DFT results

Formula  Symmetry  Case  Functional  Remark  Surface energy [J/m2]  measured
ZnSe  R3m  (11-20) surface, 6.0 Å film  r²SCAN+D4+SOC  doubtful: it includes the strain energy of another functional's geometry  0.52  ZnSe (F-43m): surface energy 0.6 J/m² ((110) face, fracture energy, fracture experiments)
Ca2MnO4  Pbam  (010) surface, 9.2 Å film  r²SCAN+rVV10  doubtful: it includes the strain energy of another functional's geometry  1.96  -
Ba4InO  I41/a  (001) surface, 4.5 Å film  PBEsol  -  0.37  -
Ta2Al  I4/mcm  (101) surface, 17.8 Å film  WC  doubtful: it includes the strain energy of another functional's geometry  2.64  -